Compound & Symmetry & System & Method & Remark & Result \\
\hline
the aqueous cleavage of the P-O bond of PO(OH)2-OPO(OH)2 (a cluster model of phosphosilicate glass) by OH⁻ & - & 3 further explicit waters, etchant at 1 mol/L, dissociative path & ωB97M-V/SMD//B3LYP-D4 & this method missed its lab check; no saddle was found, so a constrained structure stands in for it & electronic energy of the first transition state relative to the separated reactants (P-O breaks and 3 H transfers) -80.5 kJ/mol; relative electronic energy of TS2 (P–O bond forming, separated reactants = 0) -80.6 kJ/mol \\
Ca-doped polar orthorhombic Hf$_{0.5}$Zr$_{0.5}$O$_{2}$ (Pca2₁) with Ca on 3.12% of cation sites and charge-compensating vacancies on 1.56% of O sites & - & (111) film, +3% biaxial strain, Zr$_{16}$Hf$_{15}$CaO$_{63}$ SQS cell, homogeneous polarization switching with polar and spacer layers interchanged & DFT-PBEsol & not checked against measurements & polarisation switching barrier 56.3 meV per formula unit; ΔE between final and initial polarization states, E$_{final}$ − E$_{initial}$, with dopants kept on their original sites 7.6 meV per formula unit; c-axis spontaneous polarization, half the polarization change on switching 41.4 μC cm⁻² \\
H-capped germanium (100)-(2×1) surface, one H on each atom of the dimers & - & Ge2H6 adsorbed, 10 Pa gas pressure, 1.28 nm² cell & transition-state theory on r2SCAN+rVV10 & not checked against measurements & log10 of the equilibrium site occupancy (fraction of sites) by the intact molecule at 250 °C, neglecting reactions -8.9 \\
NF3 adsorbed on hydroxylated rutile SnO2(110), with 4.7 terminal OH and 4.7 bridging OH per nm² & - & coverage 0.78 per nm², intact & rev-vdW-DF2//r2SCAN+rVV10 & not checked against measurements; depends on the slab's thickness & E$_{slab}$+ads − E$_{slab}$ − E$_{ads}$,free -0.18 eV \\
ordered Ge$_{0.25}$Si$_{0.75}$ & P$\bar{4}$m2, no. 115 & $\mathrm{Au_{Si}}$, ordered alloy, Wyckoff position 2g with 2 Si and 2 Ge neighbors at an average distance of 2.38 Å & DFT-HSE06 & this method missed its lab check on levels & no-phonon line energy for hole trapping by the defect in charge state -1 0.58 eV; d$_{FC}$ (hole capture, initial charge state -1) 0.08 eV; mean energy of the phonons coupled to hole capture by a centre of charge -1 32 meV; Huang–Rhys factor S (lower bound, hole capture, q = -1) 2.5; classical activation barrier to radiationless hole capture at a centre of charge -1 0.76 eV; emission maximum assuming radiative hole capture by a center of charge -1 0.50 eV \\
amorphous InGaZnO$_{4}$ cooled from the melt at 3 K/ps & - & O atom (bonded to 2 In and 1 Ga; 3.07 Å from the defect) at interstitial H (charge +1; as a hydroxyl; nearest metals In at 2.5 Å, In at 2.7 Å, In at 2.7 Å, Zn at 2.7 Å and Ga at 2.7 Å) & DFT-r2SCAN & not checked against measurements; a learned potential made the glass; without the cell's charged background, about 0.2 eV higher per unit of positive charge; with the core hole its sign may differ & O 1s XPS binding energy shift (initial-state approximation) referenced to the mean of all O sites in the defect-free film -0.09 eV; initial-state ΔBE(O 1s) vs. the same atom without the defect 0.32 eV \\
Si(001)-(2×1):H surface, apart from the reacting sites & - & reaction PH2C(CH3)3(g) → PHC(CH3)3* + H* (dissociative adsorption) at the two atoms of one dimer (bare Si and bare Si), in-plane supercell area 2.36 nm² & transition-state theory on r2SCAN+rVV10 & this method missed its lab check on barriers & lg(k/s⁻¹), adsorbed state → TS, at 400 °C 9.1; lg(k/s⁻¹), adsorbed state → TS, at 600 °C 10.0; lg(k/s⁻¹), adsorbed state → TS, at 800 °C 10.6; lg(k/s⁻¹), adsorbed state → TS, at 1000 °C 11.0 \\
amorphous SiO2 with 4.1 OH per nm² & - & reaction Mo(CO)6 → Mo(CO)5* + CO at a full inhibitor layer of 1,2,4-triazole (bound by triazole + OH* → C2H2N3* + H2O; 3.4 per nm²), 1.45 nm² cell & optB88-vdW//r2SCAN+rVV10 & not checked against measurements; one patch of a glass that a learned potential made; the slab has a lower form & E$_{TS}$ relative to the separated reactants 0.96 eV; surface reaction barrier starting from the adsorbed state 1.70 eV; shift of the transition-state energy by the inhibitor, inhibited less uninhibited surface, each at its best site 0.82 eV; reaction energy to the adsorbed products, relative to the separated reactants 0.76 eV; ΔE$_{r}$ for non-interacting reactants going to non-interacting products 0.97 eV \\
Mo2C & Pbcn & Co on Mo's site & DFT-r2SCAN & - & Co Bader charge 0.41 e; Co magnetic moment 1.52 μB; defect relaxation volume -3.5 Å³; d$_{min}$(Co-C) 2.01 Å \\
amorphous Al$_{2}$O$_{3}$ with 7.2 OH/nm² & - & reaction O-H* + Ru(EtCp)2 → O-Ru(EtCp)* + EtCpH (Ru(EtCp)2 = bis(ethylcyclopentadienyl)ruthenium) at a full inhibitor layer of acetic acid (bound by AcOH + OH* → C2H3O2* + H2O; 5.4 per nm²), less one molecule per cell,, in-plane cell area 1.11 nm² & ωB97M-V//r2SCAN+rVV10 & not checked against measurements; one patch of a glass that a learned potential made; the reference layer relaxed to a lower form; the slab has a lower form & reaction energy to the adsorbed products, relative to the separated reactants 1.04 eV; ΔE$_{r}$ for non-interacting reactants going to non-interacting products 1.85 eV \\
formation of SiF$_{2}$* and an adsorbed iodine atom from SiF$_{2}$I* on silicon-terminated C49-type TiSi$_{2}$(021) (Miller indices for a < c < b) & - & - & harmonic transition-state theory on r2SCAN+rVV10//rev-vdW-DF2 & the same calculation in rev-vdW-DF2 missed its lab check on barriers; a pose with a barely broken bond is lower; the surface itself rearranges; an earlier saddle may be higher & base-10 logarithm of the forward reaction rate constant in s⁻¹ at 200 °C 11.7; base-10 logarithm of the forward reaction rate constant in s⁻¹ at 300 °C 11.8; base-10 logarithm of the forward reaction rate constant in s⁻¹ at 400 °C 11.9 \\
reaction Ru(C2H5)Cp(CO)2* + O* → Ru(cyclo[CCHCHCHCH])(C2H5)(CO)2* + OH* on Ru(10-11) & - & - & rev-vdW-DF2 & this method puts whole depositions too far uphill; a ligand is bound by another atom than usual; a pose with a barely broken bond is lower & reaction energy E$_{rxn}$, non-interacting separate adsorbates -0.81 eV \\
amorphous WO$_{3}$, OH coverage 4.1 nm⁻² (native WOx model) & - & reaction [C4H12NSi]H* + Hf(NMe2)4 → [C4H12NSi]Hf(NMe2)3* + HNMe2 (Hf(NMe2)4 = tetrakis(dimethylamido)hafnium) at a full inhibitor layer of bis(dimethylamino)dimethylsilane (bound by SiMe2(NMe2)2 + 2 H* → SiC4H13N* + C2H7N; 2.0 per nm²), 10 Pa gas pressure, 1.46 nm² cell & transition-state theory on optB88-vdW//r2SCAN+rVV10 & not checked against measurements; a structure isn't fully relaxed; from a constrained structure, not a true saddle; one patch of a glass that a learned potential made; the reference layer relaxed to a lower form; with estimated vibrations & Arrhenius activation energy E$_{a}$ with the adsorbed state as initial state, T = 250 °C 1.53 eV; log k (base 10, k in s⁻¹) for the surface reaction from the adsorbed state at 250 °C -5.2 \\
short-circuited thin-film capacitor of (001)-oriented P4mm KNbO$_{3}$ contacted by the SrO planes of two SrRuO$_{3}$(001) electrodes & - & ferroelectric thickness 17 cation layers, NbO$_{2}$ terminal planes, cubic perovskite SrRuO$_{3}$ contacts strained to match the film, ideally abrupt interfaces, one domain & LDA on r2SCAN+rVV10 geometries & the same calculation in HSE06 missed its lab check; carriers spilled into the film in r2SCAN+rVV10, so barriers and fields reflect a pinned band edge, not the interface & n-type SBH (polarization away from the interface) 0.02 eV; electron barrier Φ$_{e}$ at the interface with positive bound polarization charge -0.50 eV; Schottky barrier for holes Φ$_{Bp}$ (P away from the contact) 1.50 eV; hole injection barrier at the electrode to which the polarization points 2.02 eV \\
a-InGaZnO (In:Ga:Zn = 1:3:2) & - & O atom (bonded to 1 In and 2 Ga at 1.84 to 2.19 Å), non-defective cell, melt-quench realization 5 & DFT-r2SCAN & such values missed their lab check; a learned potential made the glass & C_Q(¹⁷O) 4.34 MHz; electric-field-gradient (EFG) asymmetry η 0.82 \\
fluorite-type Ga$_{2}$Pt & - & r2SCAN-relaxed structure & HSE06 + Boltzmann transport with a constant mean free path & the same calculation in r2SCAN missed its lab check & apparent Hall density at T = 295 K based on the magnitude of the average R$_{H}$ 11.7 ×10²² cm⁻³; Hall-effect mobility at 295 K per nm of carrier mean free path 0.659 cm²/Vs \\
gallium–rubidium neutral-atom pair in isolation & - & zero of energy at infinitely separated atoms, lowest electronic state obtained & scalar-relativistic r2SCAN & not checked against measurements & interaction energy at a separation of 0.25 Å 11600.3 eV; interaction energy at a separation of 0.3 Å 7484.8 eV; interaction energy at a separation of 0.35 Å 5000.8 eV; interaction energy at a separation of 0.4 Å 3497.3 eV; interaction energy at a separation of 0.45 Å 2497.6 eV; interaction energy at a separation of 0.5 Å 1825.3 eV \\
gas-phase ion-pair formation e⁻ + MePO3H2 → CH3P(O)OH⁺ + OH⁻ + e⁻ & - & parent molecule: methylphosphonic acid & B2GP-PLYP-D3(BJ)//ωB97X-D3(BJ) & not checked against measurements & thermodynamic threshold energy at 0 K 10.81 eV \\
antipolar orthorhombic (Pbca) Hf0.5Zr0.5O2 with La on 12.5% of the cation sites and compensating vacancies on 3.12% of the O sites & - & stress-free, one quasi-random Hf14Zr14La4O62 cell & r2SCAN+rVV10 & not checked against measurements & relative energy with respect to the ferroelectric Pca2_1 phase -1.9 meV per formula unit \\
[Zn(CN)(H$_{2}$O)$_{5}$]⁺ cation in water & - & octahedral, singlet, ligand bound by 1 C; ligand, in any protonation state: cyanide & ωB97M-V/SMD//B3LYP-D4 with no outer waters & - & E(HOMO) -11.044 eV; orbital energy of the possibly diffuse LUMO 0.499 eV; solvation energy ΔE$_{solv}$ in implicit solvent -369.6 kJ/mol; dipole moment in the center-of-mass frame 12.19 D \\
Si–Si bond oxidation by H$_{2}$O$_{2}$ in the presence of NH$_{3}$ in water (SiH(SiH$_{3}$)$_{2}$-SiH$_{3}$ cluster model of Si) & - & 3 extra explicit H2O, preassociated etchant at 1 mol/L, multistep oxidation & PBE0-D3(BJ)/SMD//B3LYP-D4 & this method missed its lab check & Gibbs free energy barrier at 25 °C (largest rise from the reactants or any preceding minimum) 77.0 kJ/mol; base-10 logarithm of the per-bond Eyring rate in s⁻¹ at 25 °C and a pre-associated etchant concentration of 1 mol L⁻¹ -0.7 \\
(111)-oriented CaF$_{2}$ surface & - & reaction Ca(CH3)* + F* + CH4(g) → Ca(CH3)2* + HF(g) at a top Ca atom (originally bonded to 7 F), 1.52 nm² slab cell & HSE06-D3(BJ)//r2SCAN+rVV10 & not checked against measurements & reaction energy of the ligand's uptake 3.07 eV \\
aqueous conversion of [Ni(C2O4)(H2O)4] (octahedral, triplet, ligand bound by 2 carboxyl O) to [Ni(C2O4)(H2O)3] (square pyramidal, triplet, ligand bound by 2 carboxyl O) & - & balanced by liquid water; ligand, in any protonation state: oxalate & ωB97M-V/SMD//B3LYP-D4 with no outer waters & not checked against measurements & standard Gibbs energy difference (products − reactants) at 25 °C 25.4 kJ/mol \\
pristine monoclinic ZrO$_{2}$($\bar{1}$11) slab after adding 5.3 HCl per nm² as adsorbate & - & reaction HCl(g) → HCl(surface, split or whole), 1.33 nm² slab cell & r2SCAN+rVV10 & not checked against measurements; a rebuilt layer, which a real surface needn't reach & mean ΔE$_{rxn}$ from zero up to this coverage -1.71 eV; mean reaction energy between 3.0 nm⁻² and this coverage -1.39 eV \\